Simulation summary

In experiments on In2Zn2S5 (R3m), the band gap is 2.7 eV (IIIa, 300 K, direct, E perpendicular to c, absorption).
Task: estimate the r2SCAN with spin-orbit coupling result for In$_{2}$Zn$_{2}$S$_{5}$ (#160) (on the r2SCAN+rVV10 structure).
Answer: theoretical least direct gap 0.36 eV

Q: What does MACE-MPA-0 (a learned potential that was trained on PBE), at its own relaxed structure and not DFT's give for CaI2 (P-3m1)?
A: The volume is 45 Å³ per atom.